DFT results

formula  space group  system  method  remark  result
Fe(C4H4N8)(SCN)2·2H2O  P-1  -  DFT-HSE06  -  high-frequency dielectric constant 3.48; optical index n 1.87; n_max − n_min 0.398; reflectance R (hν < Eg) 0.091; optical polarizability 34.3 Å³ per formula unit
Ba2MnGaSe5  Cmc21  -  r2SCAN+rVV10  has imaginary modes; without LO-TO splitting  highest Γ-point phonon frequency 284 cm-1
SrHgO2  R-3m  at 600 K  DFT-r2SCAN  -  lattice thermal conductivity along the a axis within a single 100 nm grain 3.0 W/m·K; b-axis lattice thermal conductivity of a single 100 nm grain 3.0 W/m·K; intragrain lattice thermal conductivity along c for a grain size of 100 nm 5.0 W/m·K
HoIrSn  P-62m  -  DFT-r2SCAN  -  ωp (E ∥ a) 2.9 eV; ωp (E ∥ c) 4.5 eV
Sr3ScRhO6  R-3c  -  DFT-r2SCAN  -  maximum polar-mode LO frequency ωLO 639 cm-1
Li2IrIn  F-43m  free holes  HSE06+SOC  -  thermopower at 900 K for a doping level of 1e+18 cm⁻³ -12 μV/K; thermopower at 900 K for a doping level of 1e+19 cm⁻³ -12 μV/K; thermopower at 900 K for a doping level of 1e+20 cm⁻³ -12 μV/K; thermopower at 900 K for a doping level of 1e+21 cm⁻³ -13 μV/K
Bi2InS4F  C2/m  free holes  r2SCAN+SOC  -  thermopower at 300 K for a doping level of 1e+18 cm⁻³ 655 μV/K; thermopower at 300 K for a doping level of 1e+19 cm⁻³ 458 μV/K; thermopower at 300 K for a doping level of 1e+20 cm⁻³ 270 μV/K; thermopower at 300 K for a doping level of 1e+21 cm⁻³ 111 μV/K
Sr2PdTiO6  I4/m  free holes  HSE06+SOC  -  thermopower at 900 K for a doping level of 1e+18 cm⁻³ 899 μV/K; thermopower at 900 K for a doping level of 1e+19 cm⁻³ 701 μV/K; thermopower at 900 K for a doping level of 1e+20 cm⁻³ 502 μV/K; thermopower at 900 K for a doping level of 1e+21 cm⁻³ 306 μV/K
Sr2Ag(PO4)2  C2/m  at 300 K  DFT-r2SCAN  -  lattice thermal conductivity along the a axis within a single 100 nm grain 1.9 W/m·K; b-axis lattice thermal conductivity of a single 100 nm grain 2.0 W/m·K; intragrain lattice thermal conductivity along c for a grain size of 100 nm 1.6 W/m·K
Y2CF2  P-3m1  -  DFT-r2SCAN  -  mean atomic volume 15 Å³ per atom
BeP2  P21/c  -  DFT-r2SCAN  -  Be-projected mean phonon frequency 530 cm-1; P-projected mean phonon frequency 331 cm-1
IrF3  R-3c  at 600 K  DFT-r2SCAN  -  cubic anharmonic force as a percentage of the harmonic force at classical thermal displacements 23; 4ph percentage of the scattering rate of heat-carrying modes 26; wave-like tunneling share of κL in percent 5
SrIn2O4  Fd-3m  -  DFT-r2SCAN  -  energy above hull (E_hull) 60 meV per atom; cohesive energy 4.75 eV per atom; ρ 5.96 g/cm^3
SnB5O7F3  Cmc21  -  DFT-r2SCAN  -  percent change in lattice parameter a per 1% change in volume 0.11; percent change in lattice parameter b per 1% change in volume 0.44; percent expansion of the c axis for 1% volume expansion 0.44
CoAuSe2  R-3m  -  r2SCAN+SOC  The undoped crystal's own electrons and holes change the coefficient by 10 μV/K or more up to 10²⁰ per cm³ at 300 K, up to 10²⁰ at 600 K and up to 10²¹ at 900 K, and the second set's often at heavier doping and lower temperature too. Those values, of which some even have their sign reversed, hang on the overlap, and on giving electrons and holes the same relaxation time. r2SCAN can close a real gap. HSE06 gives these bands a gap of 0.36 eV  undoped electrical conductivity over relaxation time along the a axis at 300 K 10 ×10¹⁸ per Ω m s; undoped electrical conductivity over relaxation time along the a axis at 600 K 14 ×10¹⁸ per Ω m s; undoped electrical conductivity over relaxation time along the a axis at 900 K 19 ×10¹⁸ per Ω m s; c-axis electrical conductivity per relaxation time σ/τ of the undoped material at 300 K 15 ×10¹⁸ per Ω m s; c-axis electrical conductivity per relaxation time σ/τ of the undoped material at 600 K 20 ×10¹⁸ per Ω m s; c-axis electrical conductivity per relaxation time σ/τ of the undoped material at 900 K 27 ×10¹⁸ per Ω m s
CaNiH3BP2O10  C2/c  -  r2SCAN+U  -  distance between the nearest hydrogen and oxygen atoms 0.97 Å; distance between the nearest boron and oxygen atoms 1.45 Å; distance between the nearest phosphorus and oxygen atoms 1.51 Å; distance between the nearest nickel and oxygen atoms 2.03 Å; distance between the nearest calcium and oxygen atoms 2.41 Å